Simulation summary

HSE gives the (110) TaHfC2 surface in No. 129 (4.5-Å-thick slab) a computed band-gap energy of 0.00 eV.

r²SCAN predicts that Co9B2Si4 in I-42m has an electronic density of states near the Fermi level (within about 0.4 eV) of 0.451 states/eV per atom, a DOS spin polarization near E_F of -16.73 % and a largest local magnetic moment (spin contribution) of 0.864 Bohr magnetons.

GGA-PBEsol gives Au8WMo3 in No. 44 an electronic density of states near the Fermi level (within about 0.4 eV) of 0.802 states/eV per atom and an excess enthalpy over a mechanical mixture of Cmcm MoAu2 and Cmcm WAu2 of -1.589 meV per atom.

PBEsol+DMFT predicts that substitutional gold on the platinum site (site 2 of 5) in Pt5Ti5Ge3Si2 in No. 160 (20% Au substitution) has a maximum long-time d-shell magnetic moment in the paramagnetic phase of 0.562 Bohr magnetons and a largest instantaneous d-shell moment m_inst of 1.701 Bohr magnetons.

HSE gives In substituting for Au (site 3 of 4) in Au4Ga3Sb3 in P3m1 (1 in 12) an electronic density of states near the Fermi level (within about 0.4 eV) of 0.320 states/eV per atom.

r²SCAN predicts that Sn3CuAu2 in No. 12 has an electronic density of states near the Fermi level (within about 0.4 eV) of 0.351 states/eV per atom.

optB88-vdW predicts that a neutral missing arsenic atom (next to 2 Al, 1 Ga and 1 In) in Al3Ga2In3As8 in No. 16 (calculated in a cell of 32 atoms) has a computed energy of the lowest unoccupied state relative to the highest occupied state of 0.000 eV.

rev-vdW-DF2 predicts that a 2D form of PtSnSSe3 in No. 8 (1L) (remark: doubtful) has an ionization energy of 5.84 eV.